formula  symmetry  system  theory  remark  result
alpha-Al₂O₃  No. 167  aluminum monovacancy adjacent to aluminum-site carbon, charge-state-specific ground-state geometry  HSEsol  not checked against measurements  lowest principal value of the elastic dipole tensor for q = -2, EF = E_VBM (positive = expansive) 7.0 eV; P2 (principal elastic dipole components ordered P1 ≤ P2 ≤ P3, positive = expansive), q = -2, EF = E_VBM 10.2 eV; maximum eigenvalue of the elastic dipole tensor Pij for q = -2 and EF = E_VBM (positive = expansive) 10.2 eV
HfO2  Pca21  N on O's site next to Y on Hf's site, in its lowest form at each charge  r²SCAN  not checked against measurements  lowest principal value of the elastic dipole tensor for q = +2, EF = E_VBM (positive = expansive) 10.5 eV; P2 (principal elastic dipole components ordered P1 ≤ P2 ≤ P3, positive = expansive), q = +2, EF = E_VBM 19.3 eV; maximum eigenvalue of the elastic dipole tensor Pij for q = +2 and EF = E_VBM (positive = expansive) 21.6 eV